greenockite (CdS), Ru(i)
functional: DD-RSH-CAM
remark: a lower state may be missing; this method missed its lab check on levels
E_ZPL (electron capture, initial charge +3): 2.47 eV
lattice relaxation energy for electron capture by the +3 charge state: 0.26 eV
average phonon energy ⟨ħω⟩ for electron trapping at a defect of charge +3: 27 meV
lower bound to the Huang-Rhys S factor for electron capture at a centre in charge state +3: 10.0
classical barrier for nonradiative electron capture in the +3 charge state: 4.63 eV
luminescence peak if a centre of charge +3 captures an electron radiatively: 2.21 eV

wurtzite GaN co-doped with Zn (4.17% of cation sites) and Zr (4.17% of cation sites), stress-free, Ga44Zn2Zr2N48 SQS supercell, one configuration
functional: DFT (r2SCAN)
remark: not checked against measurements
lattice parameter a: 3.205 angstrom
unit-cell parameter c: 5.200 angstrom